* Al/Co-terminated CoAl(110) with an adlayer of F atoms, 0.91 nm² surface supercell: rev-vdW-DF2 (remark: not checked against measurements; the surface itself rearranges; at best metastable in rev-vdW-DF2) integral formation energy per adsorbate at 15.4 nm⁻², referred to gaseous F₂ -3.56 eV
* adlayer of atomic Al on Al-terminated θ-CuAl2(001), 1.46 nm² surface supercell: RPBE//rev-vdW-DF2 (remark: not checked against measurements; lies above a mixture of thinner and denser layers in rev-vdW-DF2) average formation energy per adsorbate with respect to solid Al, 2.7 adsorbates/nm² 0.10 eV, average formation energy per adsorbate with respect to solid Al, 5.5 adsorbates/nm² 0.07 eV, average formation energy per adsorbate with respect to solid Al, 8.2 adsorbates/nm² 0.03 eV
* surface-bound SiH₃ on the (110) facet of molybdenum, 1.12 nm² surface supercell: rev-vdW-DF2 (remark: at best metastable in rev-vdW-DF2) average formation energy per adsorbate at a coverage of 3.6 nm⁻², relative to gas-phase SiH₄ and H₂ -2.19 eV, average formation energy per adsorbate at a coverage of 4.5 nm⁻², relative to gas-phase SiH₄ and H₂ -2.16 eV, average formation energy per adsorbate at a coverage of 5.3 nm⁻², relative to gas-phase SiH₄ and H₂ -2.12 eV, average formation energy per adsorbate at a coverage of 6.2 nm⁻², relative to gas-phase SiH₄ and H₂ -1.96 eV, average formation energy per adsorbate at a coverage of 7.1 nm⁻², relative to gas-phase SiH₄ and H₂ -1.71 eV
* C adatom layer on the Si/Ti-terminated TiSi₂(131) slab (Strukturbericht C54, bulk lattice parameters a < b < c), 1.11 nm² surface supercell: RPBE//rev-vdW-DF2 (remark: not checked against measurements; the surface itself rearranges; lies above a mixture of thinner and denser layers in rev-vdW-DF2; may be far too high, as forms that rebuild the surface were set aside) average formation energy per adsorbate at a coverage of 9.0 nm⁻², relative to gas-phase CH₄ and H₂ 2.34 eV
* CH₂CHCH₂ adlayer on Si-terminated MnP-type RhSi(011) (b < a < c), 1.58 nm² surface supercell: r²SCAN+rVV10//rev-vdW-DF2 (remark: not checked against measurements) average formation energy per adsorbate at a coverage of 6.3 nm⁻², relative to gas-phase CH₄ and H₂ 3.02 eV, average formation energy per adsorbate at a coverage of 7.6 nm⁻², relative to gas-phase CH₄ and H₂ 3.38 eV
* C/Ir(211) adlayer system with atomic C, 1.09 nm² surface supercell: RPBE//rev-vdW-DF2 (remark: the surface itself rearranges; may be far too high, as forms that rebuild the surface were set aside) average formation energy per adsorbate at a coverage of 11.0 nm⁻², relative to gas-phase CH₄ and H₂ 2.16 eV, average formation energy per adsorbate at a coverage of 14.6 nm⁻², relative to gas-phase CH₄ and H₂ 2.47 eV
* F adlayer on the Si-terminated t-WSi₂(112) surface, 1.24 nm² surface supercell: optB88-vdW//rev-vdW-DF2 (remark: not checked against measurements) integral formation energy per adsorbate at 0.8 nm⁻², referred to gaseous F₂ -4.52 eV, integral formation energy per adsorbate at 2.4 nm⁻², referred to gaseous F₂ -4.48 eV, integral formation energy per adsorbate at 4.8 nm⁻², referred to gaseous F₂ -4.42 eV
* (100) facet of δ-Ni₂Si (b < a < c setting), Ni-terminated, with adsorbed NH₂, 1.05 nm² surface supercell: optB88-vdW//rev-vdW-DF2 (remark: not checked against measurements; the surface itself rearranges; may be far too high, as forms that rebuild the surface were set aside) average formation energy per adsorbate at a coverage of 13.4 nm⁻², relative to gas-phase NH₃ and H₂ -0.02 eV
* an adlayer of NH2 on Al-terminated Al3Ta(110), 1.4 nm² cell: rev-vdW-DF2 (remark: not checked against measurements) average formation energy per adsorbate at a coverage of 0.7 nm⁻², relative to gas-phase NH₃ and H₂ -1.20 eV, average formation energy per adsorbate at a coverage of 2.9 nm⁻², relative to gas-phase NH₃ and H₂ -1.11 eV, average formation energy per adsorbate at a coverage of 4.3 nm⁻², relative to gas-phase NH₃ and H₂ -1.04 eV, average formation energy per adsorbate at a coverage of 5.7 nm⁻², relative to gas-phase NH₃ and H₂ -0.95 eV, average formation energy per adsorbate at a coverage of 7.2 nm⁻², relative to gas-phase NH₃ and H₂ -0.88 eV
* adsorbed layer of F atoms on Si-terminated NbSi₂(10-12), 1.53 nm² surface supercell: r²SCAN+rVV10//rev-vdW-DF2 (remark: not checked against measurements; the surface itself rearranges; may be far too high, as forms that rebuild the surface were set aside) integral formation energy per adsorbate at 16.3 nm⁻², referred to gaseous F₂ -4.12 eV, integral formation energy per adsorbate at 17.6 nm⁻², referred to gaseous F₂ -4.11 eV, integral formation energy per adsorbate at 19.6 nm⁻², referred to gaseous F₂ -4.05 eV
* Ni/Si-terminated NiSi(111) with an adlayer of H atoms, 1.16 nm² surface supercell: r²SCAN+rVV10//rev-vdW-DF2 (remark: not checked against measurements; the surface itself rearranges) integral formation energy per adsorbate at 10.4 nm⁻², referred to gaseous H₂ -0.33 eV, integral formation energy per adsorbate at 23.3 nm⁻², referred to gaseous H₂ 0.00 eV
* adsorbed layer of F atoms on Si-terminated CoSi₂(111), 1.12 nm² surface supercell: optB88-vdW//rev-vdW-DF2 (remark: not checked against measurements; the surface itself rearranges; may be far too high, as forms that rebuild the surface were set aside) integral formation energy per adsorbate at 16.1 nm⁻², referred to gaseous F₂ -3.80 eV, integral formation energy per adsorbate at 17.0 nm⁻², referred to gaseous F₂ -3.76 eV
* atomic O adlayer on Si-terminated TiSi(210) (b < c < a), 0.97 nm² surface supercell: optB88-vdW//rev-vdW-DF2 (remark: not checked against measurements; the surface itself rearranges; at best metastable in rev-vdW-DF2; may be far too high, as forms that rebuild the surface were set aside) integral formation energy per adsorbate at 19.5 nm⁻², referred to gaseous O₂ -3.84 eV
* an adlayer of atomic I on Al-terminated NiAl(100), 1.0 nm² cell: r²SCAN+rVV10//rev-vdW-DF2 (remark: not checked against measurements) integral formation energy per adsorbate at 7.0 nm⁻², referred to gaseous I2 -2.22 eV, integral formation energy per adsorbate at 8.0 nm⁻², referred to gaseous I2 -1.94 eV, integral formation energy per adsorbate at 9.0 nm⁻², referred to gaseous I2 -1.68 eV
* MeC(NMe)2 adsorbate layer on Ru(10-11), 1.59 nm² cell, Me-amd: N,N'-dimethylacetamidinate: r²SCAN+rVV10//rev-vdW-DF2 (remark: not checked against measurements; a forced packing, past saturation) adlayer energy of formation normalized per adsorbate, 4.4 adsorbates per nm², reference gases CH₄, NH₃ and H₂ 3.94 eV
* (CH₃)₃CN(ads) layer on TaN(10-11) (ε phase, N-term.), 1.96 nm² surface supercell: RPBE//rev-vdW-DF2 (remark: not checked against measurements) adlayer energy of formation normalized per adsorbate, 3.6 adsorbates per nm², reference gases CH₄, NH₃ and H₂ 2.91 eV
* layer of Pt adatoms on the Pt(111) surface, 1.29 nm² surface supercell: optB88-vdW//rev-vdW-DF2 (remark: not checked against measurements) average formation energy per adsorbate with respect to solid Pt, 0.8 adsorbates/nm² 1.11 eV, average formation energy per adsorbate with respect to solid Pt, 14.8 adsorbates/nm² 0.03 eV, average formation energy per adsorbate with respect to solid Pt, 16.3 adsorbates/nm² 0.02 eV
* OH adsorbed on Hf/N-terminated HfN(100), 1.03 nm² surface supercell: r²SCAN+rVV10//rev-vdW-DF2 (remark: not checked against measurements; the program warned about an electronic state) average formation energy per adsorbate at a coverage of 1.0 nm⁻², relative to gas-phase H₂O and H₂ -1.98 eV, average formation energy per adsorbate at a coverage of 3.9 nm⁻², relative to gas-phase H₂O and H₂ -2.11 eV, average formation energy per adsorbate at a coverage of 5.8 nm⁻², relative to gas-phase H₂O and H₂ -2.10 eV, average formation energy per adsorbate at a coverage of 7.8 nm⁻², relative to gas-phase H₂O and H₂ -2.10 eV, average formation energy per adsorbate at a coverage of 9.7 nm⁻², relative to gas-phase H₂O and H₂ -2.08 eV, average formation energy per adsorbate at a coverage of 11.7 nm⁻², relative to gas-phase H₂O and H₂ -1.99 eV
* surface-bound NH₂ on the (111) facet of rhodium, 1.01 nm² surface supercell: r²SCAN+rVV10//rev-vdW-DF2 (remark: at best metastable in rev-vdW-DF2; the slab's lower magnetic state isn't used) average formation energy per adsorbate at a coverage of 12.9 nm⁻², relative to gas-phase NH₃ and H₂ 0.09 eV
* Si-terminated PtSi(011) bearing a NH adlayer (axes b < a < c), 1.58 nm² surface supercell: rev-vdW-DF2 (remark: not checked against measurements; the surface itself rearranges; lies above a mixture of thinner and denser layers in rev-vdW-DF2) average formation energy per adsorbate at a coverage of 5.1 nm⁻², relative to gas-phase NH₃ and H₂ 0.29 eV, average formation energy per adsorbate at a coverage of 10.8 nm⁻², relative to gas-phase NH₃ and H₂ 0.48 eV
* adsorbed N atoms on the Ru/Si-terminated RuSi(110) facet, CsCl prototype, 0.97 nm² surface supercell: rev-vdW-DF2 (remark: not checked against measurements; lies above a mixture of thinner and denser layers in rev-vdW-DF2) integral formation energy per adsorbate at 4.1 nm⁻², referred to gaseous N₂ -0.02 eV
* CN adsorbed on Al/Ir-terminated IrAl(110), 1.02 nm² surface supercell: RPBE//rev-vdW-DF2 (remark: not checked against measurements) adlayer energy of formation normalized per adsorbate, 1.0 adsorbates per nm², reference gases CH₄, NH₃ and H₂ 2.62 eV, adlayer energy of formation normalized per adsorbate, 2.0 adsorbates per nm², reference gases CH₄, NH₃ and H₂ 2.67 eV, adlayer energy of formation normalized per adsorbate, 2.9 adsorbates per nm², reference gases CH₄, NH₃ and H₂ 2.62 eV, adlayer energy of formation normalized per adsorbate, 3.9 adsorbates per nm², reference gases CH₄, NH₃ and H₂ 2.59 eV, adlayer energy of formation normalized per adsorbate, 5.9 adsorbates per nm², reference gases CH₄, NH₃ and H₂ 2.69 eV, adlayer energy of formation normalized per adsorbate, 6.8 adsorbates per nm², reference gases CH₄, NH₃ and H₂ 2.80 eV
* (CH₃)₃CN adlayer on the Si-terminated Mo₅Si₃ (110) facet, 1.68 nm² surface supercell: RPBE//rev-vdW-DF2 (remark: not checked against measurements) adlayer energy of formation normalized per adsorbate, 4.2 adsorbates per nm², reference gases CH₄, NH₃ and H₂ 4.41 eV
* an adlayer of CH3O on Cu(111), 0.9 nm² cell: RPBE//rev-vdW-DF2 adlayer energy of formation normalized per adsorbate, 8.9 adsorbates per nm², reference gases CH₄, H₂O and H₂ 2.10 eV, adlayer energy of formation normalized per adsorbate, 10.0 adsorbates per nm², reference gases CH₄, H₂O and H₂ 2.30 eV
* CH₃CH(CH₂)CH₃ adlayer on the Al-terminated RuAl (100) facet, 1.07 nm² surface supercell: rev-vdW-DF2 (remark: not checked against measurements; a forced packing, past saturation) average formation energy per adsorbate at a coverage of 6.5 nm⁻², relative to gas-phase CH₄ and H₂ 3.02 eV, average formation energy per adsorbate at a coverage of 8.4 nm⁻², relative to gas-phase CH₄ and H₂ 5.04 eV
* adlayer of TiCp on N/Ti-terminated TiN(100), 1.34 nm² surface supercell: r²SCAN+rVV10//rev-vdW-DF2 (remark: not checked against measurements; lies above a mixture of thinner and denser layers in rev-vdW-DF2; may be too high, as it was run without spin) mean energy of formation per adsorbate from Ti(s), CH₄(g) and H₂(g) at 1.5 per nm² 5.12 eV
* adsorbed layer of O atoms on Si-terminated NiSi₂(111), 1.15 nm² surface supercell: RPBE//rev-vdW-DF2 (remark: not checked against measurements; lies above a mixture of thinner and denser layers in rev-vdW-DF2) integral formation energy per adsorbate at 2.6 nm⁻², referred to gaseous O₂ -2.23 eV
* cyclopentadienyl (Cp) adlayer on W(110), 1.14 nm² surface supercell: optB88-vdW//rev-vdW-DF2 (remark: not checked against measurements; a forced packing, past saturation) average formation energy per adsorbate at a coverage of 4.4 nm⁻², relative to gas-phase CH₄ and H₂ 4.78 eV
* atomic carbon overlayer on ZrSi₂(021) (Si termination, c < a < b), 0.92 nm² surface supercell: RPBE//rev-vdW-DF2 (remark: not checked against measurements) average formation energy per adsorbate at a coverage of 1.1 nm⁻², relative to gas-phase CH₄ and H₂ 1.67 eV, average formation energy per adsorbate at a coverage of 4.4 nm⁻², relative to gas-phase CH₄ and H₂ 2.07 eV
* (112) facet of tetragonal MoSi₂, Si-terminated, with adsorbed CH₃C, 1.24 nm² surface supercell: optB88-vdW//rev-vdW-DF2 (remark: not checked against measurements; lies above a mixture of thinner and denser layers in rev-vdW-DF2) average formation energy per adsorbate at a coverage of 4.0 nm⁻², relative to gas-phase CH₄ and H₂ 1.53 eV
* adsorbed O atoms on the Si-terminated IrSi(011) facet (b < a < c setting), 1.57 nm² surface supercell: rev-vdW-DF2 (remark: not checked against measurements) integral formation energy per adsorbate at 0.6 nm⁻², referred to gaseous O₂ -2.25 eV
* surface-bound C₂H₅ on the (111) facet of nickel, 0.85 nm² surface supercell: r²SCAN+rVV10//rev-vdW-DF2 (remark: not checked against measurements) average formation energy per adsorbate at a coverage of 8.3 nm⁻², relative to gas-phase CH₄ and H₂ 1.55 eV